First-principles data

gaseous BMe2(NEtMe), name: (ethylmethylamino)dimethylborane by G0W0@ωB97X-D3(BJ)//ωB97X-D3(BJ) (remark: not checked against measurements) -> binding energy of occupied level 12 (counted from the highest, with levels of like energy grouped) 20.1 eV, binding energy of occupied level 13 (counted from the highest, with levels of like energy grouped) 21.6 eV, binding energy of occupied level 14 (counted from the highest, with levels of like energy grouped) 22.0 eV, binding energy of occupied level 15 (counted from the highest, with levels of like energy grouped) 22.6 eV, binding energy of occupied level 16 (counted from the highest, with levels of like energy grouped) 24.1 eV, binding energy of occupied level 17 (counted from the highest, with levels of like energy grouped) 28.0 eV
gaseous B(CF3)3, name: tris(trifluoromethyl)borane by G0W0@ωB97X-D3(BJ)//ωB97X-D3(BJ) (remark: not checked against measurements) -> binding energy of occupied level 12 (counted from the highest, with levels of like energy grouped) 38.8 eV